First-principles data

LuMoO4 (space group I41/amd) by PBEsol+U -> calculated E_gap 0.0 eV
Sr2Fe2OSe2F2 (space group I4/mmm), spins ferromagnetic by PBEsol -> net magnetization 0.9 μ_B/atom